First-principles data

TPSS predicts that Zr2N (R-3m) has a formation energy from the elements of -1.26 eV atom⁻¹.
HSE06 gives Ga4Se7S (P1) (remark: doubtful) a mixing enthalpy with respect to P1 GaSe2 and P1 GaS2 of -4.027 meV/atom.